Simulation summary

Calculations on a W atom occupying a Ti lattice site (W<sub>Ti</sub>) (4-fold site) in monoclinic ZrTi<sub>2</sub>NiSi<sub>4</sub> in Pm (with 25% tungsten) with HSE06 hybrid DFT yield an average DOS within approximately ±0.4 eV of the Fermi level of 0.330 states/eV per atom.

With r2SCAN meta-GGA, we obtain for a Ni atom occupying a Cu lattice site (Ni<sub>Cu</sub>) in hexagonal BaCuSn in P6<sub>3</sub>/mmc (1 out of 8) an average DOS within approximately ±0.4 eV of the Fermi level of 0.714 states/eV per atom.

Calculations on a neutral Zn vacancy (next to 4 Pt and 4 Zn) in La2Pt5Zn5 in Pmmm (24-atom cell) with r2SCAN+SOC yield an average DOS within approximately ±0.4 eV of the Fermi level of 0.437 states/eV per atom.

Calculations on a neutral Pb vacancy (V<sub>Pb</sub>) in monoclinic K<sub>2</sub>PbHfSe<sub>4</sub> in P2/m (32-atom supercell) with r2SCAN meta-GGA yield a calculated maximum gap around the Fermi energy of 1.040 eV and a calculated energy gap between occupied and unoccupied states of 0.031 eV.

With r2SCAN+rVV10, we obtain for a Nb atom occupying a Sn lattice site (Nb<sub>Sn</sub>) in tetragonal MgCu<sub>2</sub>SnTe<sub>4</sub> in I-42m (1 out of 4) a total spin magnetic moment of the cell of 1 μB and a maximum local spin moment of 0.874 μB.

With PET-OMAD-S (machine-learned potential), we obtain for orthorhombic TlInCuCl<sub>2</sub>Br<sub>2</sub> in Cmcm a G<sub>VRH</sub> of 10.21 GPa, a Young's modulus (Voigt–Reuss–Hill average) of 27.62 GPa, a frequency of the highest optical mode at Γ in the computed cell of 268.4 1/cm, a VRH Poisson's ratio of 0.352, an isotropic aggregate V<sub>P</sub> of 2.789 km/s and an aggregate shear-wave velocity V<sub>S</sub> of 1.333 km/s.

With BEEF-vdW, we obtain for V substituting for Cd (next to 4 Te) in Cd3Hg2Se2Te3 in Cm (1 in 9) (remark: doubtful: the moment doesn't fit the electron count, so bands are partly filled on this k-mesh) a total spin magnetic moment of the cell of 2.751 μB and a maximum local spin moment of 2.357 μB.

Calculations on orthorhombic YScInN<sub>3</sub> in Pmmn with LAK (remark: doubtful: it includes the strain energy of another functional's geometry) yield a ΔH<sub>f</sub> of -1.3 eV/atom.